[r2SCAN+rVV10] CsRbVS₃ (No. 12) (remark: without LO-TO splitting): highest phonon wavenumber at q = 0 (without LO–TO splitting) = 497 cm⁻¹
[r²SCAN] Ge₃Se₂S (No. 12) (remark: has imaginary modes; without LO-TO splitting): highest phonon wavenumber at q = 0 (without LO–TO splitting) = 187 cm⁻¹
[r2SCAN+rVV10] SrAs₂O₄ (No. 12) (remark: has imaginary modes; without LO-TO splitting): highest phonon wavenumber at q = 0 (without LO–TO splitting) = 818 cm⁻¹
[r²SCAN] InHfF₅ (No. 14) (remark: has imaginary modes; without LO-TO splitting): highest phonon wavenumber at q = 0 (without LO–TO splitting) = 636 cm⁻¹
[r2SCAN+rVV10] AgMn2SnSe4 (I-42m) (remark: has imaginary modes; without LO-TO splitting): highest phonon wavenumber at q = 0 (without LO–TO splitting) = 212 cm⁻¹
[r2SCAN+rVV10] RbBaPS₄ (No. 62) (remark: without LO-TO splitting): highest phonon wavenumber at q = 0 (without LO–TO splitting) = 584 cm⁻¹
[r²SCAN] Ba₂SrTeO₆ (No. 148) (remark: without LO-TO splitting): highest phonon wavenumber at q = 0 (without LO–TO splitting) = 727 cm⁻¹
[r²SCAN] NaLi₂AsO₄ (No. 31) (remark: without LO-TO splitting): highest phonon wavenumber at q = 0 (without LO–TO splitting) = 856 cm⁻¹
[r²SCAN] CuScS2 (Pnma) (remark: without LO-TO splitting): highest phonon wavenumber at q = 0 (without LO–TO splitting) = 396 cm⁻¹
[r²SCAN] CaZn(SO₄)₂ (No. 12) (remark: has imaginary modes; without LO-TO splitting): highest phonon wavenumber at q = 0 (without LO–TO splitting) = 1240 cm⁻¹
[r2SCAN+U] SrNiPdO₄ (No. 74) (remark: without LO-TO splitting): highest phonon wavenumber at q = 0 (without LO–TO splitting) = 646 cm⁻¹
[r²SCAN] BaZr₃O₄F₆ (No. 225) (remark: without LO-TO splitting): highest phonon wavenumber at q = 0 (without LO–TO splitting) = 675 cm⁻¹
[r²SCAN] V₄MoS₈ (No. 194) (remark: without LO-TO splitting): highest phonon wavenumber at q = 0 (without LO–TO splitting) = 449 cm⁻¹
[r2SCAN+rVV10] BaSnOTe (No. 62) (remark: without LO-TO splitting): highest phonon wavenumber at q = 0 (without LO–TO splitting) = 578 cm⁻¹
[r²SCAN] LaYO2Se (P21/m) (remark: without LO-TO splitting): highest phonon wavenumber at q = 0 (without LO–TO splitting) = 501 cm⁻¹
[r²SCAN] Ca₃Y₂Si₃O₁₂ (No. 230) (remark: without LO-TO splitting): highest phonon wavenumber at q = 0 (without LO–TO splitting) = 977 cm⁻¹